When the gas-phase reaction Ti(CH3)Cl3 + H2O2 → Ti(OOH)Cl3 + CH4 is calculated with transition-state theory with Eckart tunneling on ωB97M-V//ωB97X-D3(BJ) (remark: this method missed its lab check on rates), the log₁₀ reaction probability per collision (100 °C, high-pressure limit) is -10.9, the log₁₀ reaction probability per collision (200 °C, high-pressure limit) is -9.9, the log₁₀ reaction probability per collision (300 °C, high-pressure limit) is -9.2 and the log₁₀ reaction probability per collision (400 °C, high-pressure limit) is -8.7. When the band of the symmetric C-H stretch of CH3 bonded to Si (3 modes per cell) at the reacting site before the step O-SiMe3* + SiH2(NEt2)2 → O-SiH2(NEt2)* + SiMe3(NEt2) (earlier: SiMe3(NMe2) binds at O-H and loses NMe2 as HNMe2) on Q³ α-cristobalite SiO2(101) surface (4.9 SiOH nm⁻²) (1.6 nm² cell) is calculated with rev-vdW-DF2, the mean bond distance of the stretching bonds is 1.103 Å.